First-principles data

LAK on r2SCAN geometries gives an O atom (bonded to 2 Ga and 1 Zn; 2.84 Å from the defect) at interstitial H (charge -1; as a hydroxyl; nearest metals Zn at 2.5 Å, In at 2.5 Å, Zn at 2.6 Å, Zn at 2.6 Å and In at 2.7 Å) in In-Ga-Zn oxide (amorphous, 1:1:4 metal atomic ratio) (remark: such values missed their lab check; a learned potential made the glass; it may ionize in a larger cell; metals trap two of the electrons, and in HSE06 such forms are almost never as stable as charge +1; includes a lasting rearrangement of the glass) a C_Q(¹⁷O) of 5.27 MHz.

LAK on r2SCAN geometries gives an O atom (bonded to 1 In, 1 Ga and 2 Zn; 3.33 Å from the defect) at interstitial H (charge -1; as H on metal; nearest metals Zn at 1.6 Å, Zn at 1.7 Å, In at 3.2 Å, In at 3.4 Å and Zn at 3.4 Å) in low-density a-InGaZnO₄ (ρ = 5.53 g/cm³) (remark: such values missed their lab check; a learned potential made the glass; usually not the lowest form at this charge) a C_Q(¹⁷O) of 1.36 MHz.

LAK on r2SCAN geometries gives an O atom (bonded to 4 In; 2.74 Å from the defect) at an O vacancy (charge 0; the missing O was bonded to 4 In; nearest metals In at 1.6 Å, In at 2.0 Å, In at 2.2 Å, In at 2.6 Å and Ga at 3.7 Å) in amorphous In-Ga-Zn oxide (In:Ga:Zn = 4:1:1) (remark: such values missed their lab check; a learned potential made the glass; it may ionize in a larger cell; the sign means little, as η is near 1) a C_Q(¹⁷O) of 3.16 MHz.

LAK on r2SCAN geometries predicts that an O atom (bonded to 4 Zn at 1.93 to 2.01 Å) in a-GaZnO (Ga:Zn = 1:1) (melt-quench model no. 2, without defects) (remark: such values missed their lab check; a learned potential made the glass) has a C_Q(¹⁷O) of 1.54 MHz.

r²SCAN gives an O atom (bonded to 1 In, 1 Ga and 1 Zn; 2.88 Å from the defect) at an O vacancy holding two H (charge +2; as one H on metal and a hydroxyl; the missing O was bonded to 1 In, 2 Ga and 1 Zn; nearest metals Ga at 1.7 Å, Ga at 2.2 Å, In at 2.4 Å, Zn at 2.5 Å and Zn at 3.6 Å) in In-Ga-Zn oxide (amorphous, 1:2:1 metal atomic ratio) (remark: such values missed their lab check; a learned potential made the glass; the sign means little, as η is near 1) a C_Q(¹⁷O) of 4.72 MHz and an asymmetry parameter η of the electric field gradient tensor of 0.97.

r²SCAN gives an O atom (bonded to 3 In; 3.13 Å from the defect) at interstitial H (charge -1; as a hydroxyl; nearest metals In at 2.4 Å, In at 2.6 Å, In at 2.6 Å, Ga at 2.7 Å and In at 3.0 Å) in In-Ga-Zn oxide (amorphous, 5:1:3 metal atomic ratio) (remark: such values missed their lab check; a learned potential made the glass; the structure isn't a minimum in HSE06; it may ionize in a larger cell; metals trap two of the electrons, and in HSE06 such forms are almost never as stable as charge +1) a C_Q(¹⁷O) of 4.45 MHz and an asymmetry parameter η of the electric field gradient tensor of 0.06.

HSE06 on r2SCAN geometries predicts that an O atom (bonded to 1 In and 2 Ga at 1.88 to 2.19 Å) in In-Ga-Zn oxide (amorphous, 2:2:1 metal atomic ratio) (melt-quench model no. 6, without defects) (remark: such values missed their lab check; a learned potential made the glass) has a C_Q(¹⁷O) of 3.67 MHz.

r²SCAN gives an O atom (bonded to 1 Ga and 2 Zn; to 1 Ga and 3 Zn without the defect; 2.97 Å from the defect) at interstitial H (charge +1; as a hydroxyl; nearest metals Zn at 2.5 Å, Zn at 2.7 Å, In at 2.7 Å, Zn at 2.7 Å and Ga at 2.8 Å) in In-Ga-Zn oxide (amorphous, 1:3:6 metal atomic ratio) (remark: such values missed their lab check; a learned potential made the glass; includes a lasting rearrangement of the glass) a C_Q(¹⁷O) of 3.82 MHz and an asymmetry parameter η of the electric field gradient tensor of 0.81.

HSE06 on r2SCAN geometries predicts that an O atom (bonded to 1 In and 3 Zn; 2.74 Å from the defect) at interstitial H (charge -1; as H on metal; nearest metals Zn at 1.6 Å, Zn at 1.9 Å, In at 2.7 Å, Zn at 2.9 Å and Zn at 2.9 Å) in a-InZnO (In:Zn = 1:3) (remark: such values missed their lab check; a learned potential made the glass; usually not the lowest form at this charge; includes a lasting rearrangement of the glass) has a C_Q(¹⁷O) of -2.95 MHz.

HSE06 on r2SCAN geometries gives an O atom (bonded to 1 In and 3 Ga at 1.86 to 2.33 Å) in In-Ga-Zn oxide (amorphous, 2:1:3 metal atomic ratio) (melt-quench model no. 1, without defects) (remark: such values missed their lab check; a learned potential made the glass; the sign means little, as η is near 1) a C_Q(¹⁷O) of 2.71 MHz.

HSE06 on r2SCAN geometries gives an O atom (bonded to 3 Zn at 1.88 to 1.90 Å) in a-GaZnO (Ga:Zn = 1:2) (melt-quench model no. 1, without defects) (remark: such values missed their lab check; a learned potential made the glass) a C_Q(¹⁷O) of 4.09 MHz.

HSE06 on r2SCAN geometries predicts that an O atom (bonded to 3 In; 3.13 Å from the defect) at an O vacancy (charge 0; the missing O was bonded to 2 In and 1 Ga; nearest metals Ga at 1.6 Å, In at 2.0 Å, In at 2.6 Å, In at 2.9 Å and In at 3.7 Å) in amorphous In-Ga oxide (In:Ga = 3:1) (remark: such values missed their lab check; a learned potential made the glass) has a C_Q(¹⁷O) of 5.69 MHz.

r²SCAN gives an O atom (bonded to 1 In and 2 Ga; 3.65 Å from the defect) at interstitial H (charge +1; as a hydroxyl; nearest metals In at 2.5 Å, In at 2.6 Å, Ga at 2.6 Å, In at 2.6 Å and In at 2.7 Å) in a-InGaO (In:Ga = 2:1) (remark: such values missed their lab check; a learned potential made the glass) a C_Q(¹⁷O) of 4.91 MHz and an asymmetry parameter η of the electric field gradient tensor of 0.18.

HSE06 on r2SCAN geometries gives an O atom (bonded to 1 In and 3 Zn; 3.84 Å from the defect) at interstitial H (charge +1; as a hydroxyl; nearest metals In at 2.5 Å, In at 2.7 Å, In at 2.7 Å, Zn at 2.8 Å and Zn at 3.0 Å) in In-Ga-Zn oxide (amorphous, 5:1:6 metal atomic ratio) (remark: such values missed their lab check; a learned potential made the glass) a C_Q(¹⁷O) of -3.42 MHz.

LAK on r2SCAN geometries gives an O atom (bonded to 3 In and 1 Zn at 1.99 to 2.24 Å) in In-Ga-Zn oxide (amorphous, 3:1:2 metal atomic ratio) (melt-quench model no. 4, without defects) (remark: such values missed their lab check; a learned potential made the glass) a C_Q(¹⁷O) of 2.57 MHz.

HSE06 on r2SCAN geometries predicts that an O atom (bonded to 3 Ga; 2.59 Å from the defect) at interstitial H (charge -1; as H on metal; nearest metals Ga at 1.6 Å, Ga at 2.5 Å, Ga at 2.6 Å, Ga at 2.8 Å and Ga at 3.7 Å) in glassy Ga₂O₃ (remark: such values missed their lab check; a learned potential made the glass; usually not the lowest form at this charge; includes a lasting rearrangement of the glass) has a C_Q(¹⁷O) of 5.35 MHz.